{"compound": "W on In's site with added H near the interface of amorphous Al2O3 on amorphous In3GaZn2O8", "system": "2.5 Å into the amorphous In3GaZn2O8 from interface 1", "method": "HSE06", "remark": "one site in one model; one charge is only metastable; the glass itself may hold the carrier; includes a wider rearrangement of the stack; its depth differs with its charge; this method missed its lab check", "trap energy ET − EV for the +4/+2 transition, with respect to the a-In3GaZn2O8 valence band [eV]": 2.75}
{"compound": "V_O with added N near the a-HfO2/a-In3GaZn2O8 interface", "system": "6.4 Å deep in a-In3GaZn2O8, measured from interface 1", "method": "HISS", "remark": "one site in one model; the glass itself may hold the carrier; includes a wider rearrangement of the stack; the same calculation in HSE06 missed its lab check", "trap energy ET − EV for the +2/0 transition, with respect to the a-In3GaZn2O8 valence band [eV]": 2.48, "trap energy ET − EV for the +2/-1 transition, with respect to the a-In3GaZn2O8 valence band [eV]": 2.45}